Computed values

Task: estimate the result of a mean-field microkinetic model on optB88-vdW//rev-vdW-DF2 (worse than guessing on published processes) for the Ru(acac)2(CO)2/H2O thermal ALD process for Ru on Ru(0001) (doses: 10 Pa for 2 s then 100 Pa for 10 s, with 5 s purges, acac: acetylacetonate) (remark: this model missed its lab check; the model has no sink for the precursor's carbon, so any that stays limits growth; self-limited growth).
Answer: net Ru deposition per ALD cycle at 300 °C 2.3 atoms/nm² and net Ru deposition per ALD cycle at 400 °C 2.9 atoms/nm²